Calculated properties

At the G0W0 from r2SCAN level, Li2AgIn in F-43m shows a hot-electron lifetime at 2 eV (G0W0) of 4.5 fs, an electron inelastic mean free path λ at 2 eV in the G0W0 approximation of 5.0 nm, an electron inelastic mean free path λ at 5 eV in the G0W0 approximation of 2.26 nm, a G0W0 hole lifetime at 2 eV of 3.9 fs and a G0W0 hole inelastic mean free path at 2 eV of 3.3 nm. According to G0W0 from r2SCAN, Ru3Rh7 in C2/m has a hot-electron lifetime at 2 eV (G0W0) of 3.5 fs, an electron inelastic mean free path λ at 2 eV in the G0W0 approximation of 3.8 nm, an electron inelastic mean free path λ at 5 eV in the G0W0 approximation of 2.3 nm, a G0W0 hole lifetime at 2 eV of 3.7 fs and a G0W0 hole inelastic mean free path at 2 eV of 1.7 nm. According to G0W0 from r2SCAN, Sr₂SnBi₂ in Immm has a hot-electron lifetime at 2 eV (G0W0) of 9.0 fs, an electron inelastic mean free path λ at 2 eV in the G0W0 approximation of 4.7 nm, an electron inelastic mean free path λ at 5 eV in the G0W0 approximation of 1.09 nm, a G0W0 hole lifetime at 2 eV of 3.9 fs and a G0W0 hole inelastic mean free path at 2 eV of 2.0 nm. At the G0W0 from r2SCAN level, LiLu2Te3 in Immm shows a hot-electron lifetime at 2 eV (G0W0) of 3.2 fs, an electron inelastic mean free path λ at 2 eV in the G0W0 approximation of 1.3 nm, an electron inelastic mean free path λ at 5 eV in the G0W0 approximation of 0.91 nm, a G0W0 hole lifetime at 2 eV of 28.9 fs and a G0W0 hole inelastic mean free path at 2 eV of 8.1 nm.